First-principles data

PBEsol gives Sc substituting for Al at the coincidence interface of Al<sub>3</sub>Sc(111) with N-terminated TiN(111) (Γ = 1/0.87 nm⁻² (antisite atoms), 1:4 surface-cell registry, azimuthal rotation 0°, TiN strained -3.4% and -3.4%) (remark: the same calculation in r2SCAN missed its lab check; an idealized interface, with no sites tried inside the TiN; the conductor would break within itself first) a Rice-Wang change in the work of separation per antisite atom (negative if embrittling) (antisite atom on the Al3Sc fracture surface) of 1.17 eV.
PBEsol predicts that Si substituting for Ni at the Σ5 (310)[001] symmetric tilt grain boundary in fluorite NiSi2 (one antisite atom per 0.92 nm²) (remark: not checked against measurements; the fracture surfaces are metastable; the cut leaves faces that lie above the crystal's plain ones) has a Rice-Wang change in the work of separation per antisite atom (negative if embrittling) (antisite atom at its most stable site on either fracture surface) of -0.85 eV.
RPBE gives Ru→Al substitution (Ru in place of Al) at the Σ3 (111)[1-10] symmetric tilt GB in CsCl-structure RuAl (1 antisite/0.62 nm²) (remark: not checked against measurements; the fracture surfaces are metastable) a Rice-Wang change in the work of separation per antisite atom (negative if embrittling) (antisite atom at its most stable site on either fracture surface) of 0.06 eV.
RPBE predicts that Sc substituting for Al at the coincidence interface of Al3Sc(111) with Ru(0001) (one antisite atom per 0.87 nm², matched at 3:13 surface cells, rotated by 16.1°, Ru strained by 2.7% and 2.7%) (remark: the same calculation in r2SCAN missed its lab check; an idealized interface, with no sites tried inside the Ru; the conductor would break within itself first) has a Rice-Wang change in the work of separation per antisite atom (negative if embrittling) (antisite atom on the Al3Sc fracture surface) of 0.03 eV.
PBEsol gives Si substituting for Mo at the coincidence interface of tetragonal MoSi2(110) with bcc Ta(110) (one antisite defect in every 1.06 nm², 3:7 surface cells coincident, 24.7° twist, Ta lattice strained by 1.4% and -3.1%) (remark: the same calculation in r2SCAN missed its lab check; an idealized interface, with no sites tried inside the Ta; the conductor would break within itself first) a Rice-Wang change in the work of separation per antisite atom (negative if embrittling) (antisite atom on the Ta fracture surface) of -1.43 eV.
r2SCAN gives Si_Co at the Σ11 (113)[1-10] symmetric tilt grain boundary in CaF2-type CoSi<sub>2</sub> (1 antisite/0.94 nm²) (remark: not checked against measurements; the host has moments that may be an artifact; the fracture surfaces are metastable) a Rice-Wang change in the work of separation per antisite atom (negative if embrittling) (antisite atom at its most stable site on either fracture surface) of -1.97 eV, a change in the work of separation per area (antisite atom at its most stable site on either fracture surface) of -0.34 J/m² and a free-surface segregation energy from a substitutional site in bulk CoSi2 (negative if bound) (antisite atom at its most stable site on either fracture surface) of -1.85 eV.
RPBE gives RhAl(110)/SiO<sub>2</sub>(0001) coincidence interface (α-quartz, O-terminated), Rh on Al site (Γ = 1/1.25 nm⁻² (antisite atoms), 10:6 surface-cell registry, azimuthal rotation 0°, SiO<sub>2</sub> strained 0.9% and -1.1%) (remark: the same calculation in r2SCAN missed its lab check; an idealized interface, with no sites tried inside the SiO2; the partner has distorted; the conductor would break within itself first; the fracture surfaces are metastable; the bare oxygen-rich face may have a lower form) a Rice-Wang change in the work of separation per antisite atom (negative if embrittling) (antisite atom on the RhAl fracture surface) of -2.07 eV.
PBEsol gives Sc_Al substitutional defect at the coincidence-site interface of Al<sub>3</sub>Sc(111) and N-terminated WC-structured TaN(0001) (Γ = 1/0.87 nm⁻² (antisite atoms), 1:4 surface-cell registry, azimuthal rotation 0°, TaN strained -1.6% and -1.6%) (remark: the same calculation in r2SCAN missed its lab check; an idealized interface, with no sites tried inside the TaN; the conductor would break within itself first; the fracture surfaces are metastable) a Rice-Wang change in the work of separation per antisite atom (negative if embrittling) (antisite atom on the TaN fracture surface) of -2.66 eV.